Formula; System; Method; Remark; Result
the aqueous oxidation of the Ge-Si bond of GeH(SiH3)F-SiH3 (a cluster model of SiGe) by peracetic acid; 3 further explicit waters, etchant at 1 mol/L, multistep oxidation; ωB97M-V/C-PCM//B3LYP-D4; this method missed its lab check; "relative Gibbs energy of the pre-reactive complex (25 °C, separated reactants as zero) 27.5 kJ mol⁻¹; ΔG‡(TS1) relative to separated reactants (Si–O formation + 3 H transfers, 25 °C) 86.5 kJ mol⁻¹; ΔG(INT) vs. separated reactants (bond intact, 25 °C) 81.9 kJ mol⁻¹; Gibbs energy of the second transition state relative to the separated reactants (Ge-O forms, Ge-Si breaks, O-O breaks and H transfer, 25 °C) 95.3 kJ/mol; relative Gibbs energy of the post-reaction complex (25 °C, separated reactants as zero) -428.8 kJ mol⁻¹"
appearance of H⁺ from gaseous MoHF5 under electron impact (co-products: MoF5 + 2 e⁻); -; PBE0-D3(BJ)//ωB97X-D3(BJ); not checked against measurements; 0 K thermochemical threshold energy 14.71 eV